Simulation summary

DFT (PBEsol) gives InGaAlAs$_3$ (P6$_3$mc, no. 186) (remark: without LO-TO splitting) a highest phonon wavenumber at q = 0 (without LO–TO splitting) of 361 cm-1.

DFT (r2SCAN) predicts that LiPdGa$_2$ (Fm$\bar{3}$m, no. 225) (remark: without LO-TO splitting) has a highest phonon wavenumber at q = 0 (without LO–TO splitting) of 355 cm-1.

rigid-ion Morse (force field) gives SrCaSn2O6 (P4/mmm) (remark: without LO-TO splitting) a highest phonon wavenumber at q = 0 (without LO–TO splitting) of 783 cm-1.

SevenNet-l3i5 (machine-learned potential) predicts that SnGe$_4$Pb (C2, no. 5) (remark: without LO-TO splitting) has a highest phonon wavenumber at q = 0 (without LO–TO splitting) of 190 cm-1.

PET-OMAD-S (machine-learned potential) gives Pb$_3$Si (P$\bar{4}$m2, no. 115) (remark: without LO-TO splitting) a highest phonon wavenumber at q = 0 (without LO–TO splitting) of 263 cm-1.

DFT (PBEsol) gives TlGaPAs (Pmm2, no. 25) (+1.5% biaxial strain in the (001) plane, other dimensions held) (remark: without LO-TO splitting) a highest phonon wavenumber at q = 0 (without LO–TO splitting) of 294 cm-1.

DFT (PBEsol) predicts that TaNbO5 (Pm) (+1.2% biaxial strain in the (001) plane) (remark: without LO-TO splitting) has a highest phonon wavenumber at q = 0 (without LO–TO splitting) of 824 cm-1.

DFT (r2SCAN) gives HfC (P6$_3$mc, no. 186) (-1.5% biaxial strain in the (0001) plane) (remark: without LO-TO splitting) a highest phonon wavenumber at q = 0 (without LO–TO splitting) of 688 cm-1.

MACE-MPA-0 (machine-learned potential) predicts that Li$_2$AsBiO$_6$ (R3, no. 146) (remark: without LO-TO splitting) has a highest phonon wavenumber at q = 0 (without LO–TO splitting) of 594 cm-1.

PET-OMAD-S (machine-learned potential) predicts that CsCl-type LaZn (-2% biaxial strain in the (111) plane) (remark: without LO-TO splitting) has a highest phonon wavenumber at q = 0 (without LO–TO splitting) of 133 cm-1.

PET-MAD-S 1.6 (machine-learned potential) predicts that Sn$_2$N$_2$S (P6$_3$/mmc, no. 194) (remark: without LO-TO splitting) has a highest phonon wavenumber at q = 0 (without LO–TO splitting) of 602 cm-1.

In the lab, unstrained Si (Fd-3m) shows a highest zone-centre phonon of 523 cm⁻¹ (298 K, Raman scattering). PET-OMAD-S (machine-learned potential) predicts that beta-tin Si (I41/amd) (-2.4% uniaxial strain along [110]) (remark: without LO-TO splitting) has a highest phonon wavenumber at q = 0 (without LO–TO splitting) of 359 cm-1.

GFN1-xTB (tight binding) predicts that AgCu2Br3 (I-4m2) (remark: without LO-TO splitting) has a highest phonon wavenumber at q = 0 (without LO–TO splitting) of 183 cm-1.

DFT (PBE) gives Si2GeSn (P3m1) (+2% biaxial strain in the (0001) plane, other dimensions held) (remark: without LO-TO splitting) a highest phonon wavenumber at q = 0 (without LO–TO splitting) of 358 cm-1.

DFT (PBEsol) gives KLaTe2 (R-3m) (-2% uniaxial strain along [1-100]) (remark: without LO-TO splitting) a highest phonon wavenumber at q = 0 (without LO–TO splitting) of 149 cm-1.

PET-MAD-S 1.6 (machine-learned potential) predicts that RuCuAl (F$\bar{4}$3m, no. 216) (-1.5% biaxial strain in the (111) plane) (remark: without LO-TO splitting) has a highest phonon wavenumber at q = 0 (without LO–TO splitting) of 293 cm-1.